r²SCAN run on Ag7In2Ga2 (C2/m) finished: mean Bader charge (Ag) = -0.17 e, mean Bader charge (In) = 0.40 e, mean Bader charge (Ga) = 0.20 e
r²SCAN run on Ba2InGa3 (Cm, #8) finished: mean Bader charge (Ba) = 1.14 e, mean Bader charge (In) = -0.51 e, mean Bader charge (Ga) = -0.59 e